Simulation summary

r2SCAN predicts that CaNi3SiGe3O12 [R-3] has a largest spin moment on one atom of 1.665 μB.
HSE06 gives CoRbF₃ [P4/mmm, tetragonal] a largest spin moment on one atom of 2.783 μB. Measurements on CoRbF3 (phase not stated) find an ordered moment of 3 μB (for Co, 4.2 K).
PBEsol gives TiGaCr₃Se₈ [R3m, rhombohedral] (uud state) a largest spin moment on one atom of 2.721 μB and an energy relative to the parallel start of 24.07 meV per Cr atom.
r2SCAN gives MoPF6 [R-3] a largest spin moment on one atom of 2.589 μB and a median energy of the optical transitions of 7.913 eV.
r2SCAN gives Ga₂Cu₂Dy [I4/mmm, tetragonal] (using the DyCu₂Si₂ cell parameters) a largest spin moment on one atom of 4.799 μB.
HSE06 gives MnGe2O5 [P-1] (remark: not the ground state) a largest spin moment on one atom of 4.605 μB.
HSE06 predicts that GaCrB₂O₆ [R-3, rhombohedral] (uud state) has a largest spin moment on one atom of 2.885 μB and an energy relative to the parallel start of 0.333 meV per Cr atom.
PBEsol gives cubic double perovskite NbGdBa₂O₆ a largest spin moment on one atom of 6.755 μB.
r2SCAN predicts that UNaKCl₆ [Cm, monoclinic] has a largest spin moment on one atom of 2.035 μB.
B1WC predicts that C₆H₁₅Cl₃CuN₂O [Pna2₁, orthorhombic] (at a pressure of 1 GPa) has a largest spin moment on one atom of 0.626 μB.
HSE06 predicts that Cu₃PbO₄ [Pc, monoclinic] has a largest spin moment on one atom of 0.607 μB.
HSE12s predicts that Na2OsCl6 [R-3] (-1.5% biaxial strain in the (0001) plane, other dimensions held) has a largest spin moment on one atom of 1.685 μB.